Computed values

## metal-ferroelectric-metal stack of (111)-oriented Pca2_1 Hf0.5Zr0.5O2 and Pt(111) electrodes at zero bias, 6 cation planes thick, ordered alloy, fcc Pt strained to fit the film, abrupt single-domain model, polarization counted from cubic fluorite, polarized from bottom to top, with one O vacancy just under cation plane 6 from the bottom (by its place in the cubic fluorite), on a site that is fourfold in the bulk, one per 45 Å², neutral cell
LDA on r2SCAN+rVV10 geometries results
remark: not checked against measurements; an electrode reconstructed; includes a slide or shear of the stack; includes the electrode's rearranging
vacancy formation energy (relative to O2 at 0 K, uncorrected): 5.14 eV

## metal-ferroelectric-metal stack of (111)-oriented Pca2_1 Hf0.5Zr0.5O2 and Ir(111) electrodes at zero bias, 6 cation planes thick, ordered alloy, fcc Ir strained to fit the film, abrupt single-domain model, polarization counted from cubic fluorite, polarized from bottom to top, with one O vacancy just above cation plane 5 from the bottom (by its place in the cubic fluorite), on a site that is fourfold in the bulk, one per 45 Å², neutral cell
LDA on r2SCAN+rVV10 geometries results
remark: not checked against measurements
vacancy formation energy (relative to O2 at 0 K, uncorrected): 5.86 eV

## shorted thin-film capacitor of wurtzite-structured Al0.67Sc0.33N(0001) with Ta-terminated TaN(111) as top and bottom electrodes, 8 cation planes thick, ordered alloy with zigzag chains of the rarer cation, rock-salt TaN strained to fit the film, abrupt single-domain model, polarized from bottom to top, with one N vacancy in the outermost layer at the top interface, one per 55 Å², neutral cell
PBEsol on r2SCAN+rVV10 geometries results
remark: not checked against measurements; the electrode is strained by up to 5.4%; an electrode reconstructed
vacancy formation energy (relative to N2 at 0 K, uncorrected): 3.19 eV

## shorted thin-film capacitor of wurtzite-structured Al0.67Sc0.33N(0001) with Ti-terminated TiN(111) as top and bottom electrodes, 8 cation planes thick, ordered alloy with zigzag chains of the rarer cation, rock-salt TiN strained to fit the film, abrupt single-domain model, polarized from bottom to top, with one N vacancy in the outermost layer at the top interface, one per 55 Å², neutral cell
PBEsol on r2SCAN+rVV10 geometries results
remark: not checked against measurements; the electrode is strained by up to 5.6%
vacancy formation energy (relative to N2 at 0 K, uncorrected): 2.92 eV

## shorted MIM capacitor with a wurtzite AlN(0001) dielectric and W(110) electrodes, 8 cation planes thick, bcc W strained to fit the film, abrupt single-domain model, polarized from bottom to top, with one N vacancy in the layer of cation plane 7 from the bottom, one per 42 Å², neutral cell
PBEsol on r2SCAN+rVV10 geometries results
remark: not checked against measurements
vacancy formation energy (relative to N2 at 0 K, uncorrected): 4.61 eV

## a shorted capacitor of wurtzite Al0.67Sc0.33N (0001) between Pt(111) electrodes, 8 cation planes thick, ordered alloy with zigzag chains of the rarer cation, fcc Pt strained to fit the film, abrupt single-domain model, polarized from bottom to top, with one N vacancy in the layer of cation plane 3 from the bottom, one per 55 Å², neutral cell
LDA on r2SCAN+rVV10 geometries results
remark: not checked against measurements
vacancy formation energy (relative to N2 at 0 K, uncorrected): 3.93 eV

## shorted MIM capacitor with a wurtzite Al0.67Sc0.33N(0001) dielectric and Mo(110) electrodes, 8 cation planes thick, ordered alloy with zigzag chains of the rarer cation, bcc Mo strained to fit the film, abrupt single-domain model, polarized from bottom to top, with one N vacancy in the layer of cation plane 3 from the bottom, one per 83 Å², neutral cell
PBEsol with a finer k-mesh on r2SCAN+rVV10 geometries results
remark: not checked against measurements
vacancy formation energy (relative to N2 at 0 K, uncorrected): 4.21 eV